## Si(100)-(2×1), with one H on each dimer atom versus amorphous Si3N4 with 4.3 NH2 and 4.3 NH per nm², initial uptake of SiH3(NSi2H6) with no inhibitor, p_precursor = 10 Pa
transition-state theory on rev-vdW-DF2//r²SCAN+rVV10 (no better than guessing on published processes) results
remark: this method missed its lab check on sticking probabilities; first steps on ideal surfaces, not a film's selectivity; one patch of a glass that a learned potential made; the slab has a lower form; this approach missed its lab check on selectivity; uptake on Si3N4 may be too low
log10 of the uptake rate on H-terminated Si normalized to that on Si3N4 at 150 °C: -10.1
log10 of the uptake rate on H-terminated Si normalized to that on Si3N4 at 250 °C: -8.1
log10 of the uptake rate on H-terminated Si normalized to that on Si3N4 at 350 °C: -6.7